First-principles data

Formula  Space group  Case  Functional  Remark  E_surf [J m-2]
CaReN3  C2/c  (010) surface  DFT (r2SCAN)  -  0.77
Zr2TaSi2 (zirconium tantalum silicide)  P4/mbm, no. 127  (111)-oriented surface  DFT (r2SCAN)  -  2.36
Nb6AuSb (niobium gold antimonide)  Pm-3, no. 200  (201)-oriented surface  DFT (r2SCAN)  -  2.06
Ta2V3Os intermetallic  R-3m, no. 166  (11-20)-oriented surface  DFT (r2SCAN)  -  3.28
Fe4Ni5 intermetallic  P4/mmm, no. 123  (100)-oriented surface  DFT (r2SCAN)  -  2.57
pyrochlore bismuth stannate (210)  Fd-3m, no. 227  -  DFT (r2SCAN)  may be polar  1.24
Ag2Al2TeS3  C2  (11-1) surface  DFT (r2SCAN)  -  0.45
La3Au9In2  Immm  (011) surface  DFT (r2SCAN)  -  0.78
La5RuTe4 (lanthanum ruthenium telluride)  I4/m, no. 87  (110)-oriented surface  r²SCAN+rVV10  -  0.66
CsYSe2  R-3m  (10-17) surface  DFT (r2SCAN)  -  0.37
HfGe7Si16S48 (311)  C2, no. 5  -  DFT (r2SCAN)  -  0.26
Mg2ZrO4 (magnesium zirconium oxide)  Imma, no. 74  (110)-oriented surface  DFT (r2SCAN)  -  1.31